First-principles data

Compound  Symmetry  Case  Theory  Remark  Result
freestanding AlN thin film with (11-20) orientation and 8 cation layers derived from the wurtzite structure (P63mc)  -  clean slab  r2SCAN+rVV10  not checked against measurements  separation of cation layers 1 and 2 (layer 1 outermost, mean of the two faces) 1.318 Å; separation of cation layers 2 and 3 (layer 1 outermost, mean of the two faces) 1.611 Å; separation of cation layers 3 and 4 (layer 1 outermost, mean of the two faces) 1.534 Å; separation of cation layers 4 and 5 (layer 1 outermost, mean of the two faces) 1.561 Å
boron nitride  F-43m  sheared along [1-10] on (111), cell otherwise free to relax  r2SCAN  -  shear modulus G at small strain 361 GPa
aq. HO2⁻ oxidation of Ge(GeH3)2(OH)-SiH3 (Ge-Si bond, cluster model for SiGe)  -  multistep oxidation in 1 M etchant with 3 extra explicit solvent waters  PBE0-D3(BJ)/SMD//B3LYP-D4  this method missed its lab check; the change with temperature is unreliable; a lower path may exist; ωB97M-V's barriers for Ge and SiGe are far above those from measured etch rates  log₁₀(k_TST/s⁻¹) per bond (80 °C, [etchant] = 1 M) 7.1
a free-standing (111) film of 5 cation layers cut from polar orthorhombic (Pca21) HfO2  -  polar axis c, at -3% biaxial strain, bare, faces named by its polarization as cut  r2SCAN on r2SCAN+rVV10 geometries  not checked against measurements  relative energy of the identically strained bulk counterpart (unstrained monoclinic P21/c bulk taken as zero) 161.7 meV per cation
Sc-doped monoclinic Hf0.5Zr0.5O2 (P21/c) with Sc on 12.5% of cation sites and charge-compensating vacancies on 3.12% of O sites  -  εxx = εyy = +2% referred to the polar phase's (001) plane, this phase's own lowest-energy orientation, one SQS realization, Hf14Zr14Sc4O62  LDA  not checked against measurements  shortest cell edge in the pseudocubic setting 5.099 Å; intermediate pseudocubic lattice constant 5.106 Å; long-axis lattice parameter of the pseudocubic cell 5.245 Å
β-Si3N4(0001) with 6.0 NH2 and 6.0 NH per nm²  -  reaction N-H* + Si(nPr)(OMe)3 → N-Si(nPr)(OMe)2* + MeOH (first ligand exchange), 1.50 nm² cell  r2SCAN+rVV10  -  Bader net atomic charge on the reacting N atom, transition state -1.86 e; Bader net atomic charge on the reacting H atom, transition state 0.54 e; Bader net atomic charge on the reacting Si atom, transition state 3.16 e; Bader net atomic charge on the reacting O atom, transition state -1.24 e
B20 cobalt monosilicide  P213  substitutional titanium impurity at the cobalt site  r2SCAN  not checked against measurements  relaxation volume ΔV_rel 10.4 Å^3; local magnetic moment on the solute atom 0.6 μ_B; defect-induced change in total magnetic moment 2.9 μ_B; dE_f/dε for biaxial strain in the (001) plane, tension positive -197 meV/%; slope of defect formation energy vs. axial tensile strain, uniaxial stress in the [100] direction -71 meV/%
β-ZrF4(100) + 1 ZrF4 unit  -  reaction Zr* + F* + Hhfac(g) → Zr(hfac)* + HF(g) at the added Zr atom (originally bonded to 6 F), simulation cell with a 1.54 nm² cross-section parallel to the surface  HSE06-D3(BJ)//r2SCAN+rVV10  not checked against measurements  reaction energy of the ligand uptake step -0.52 eV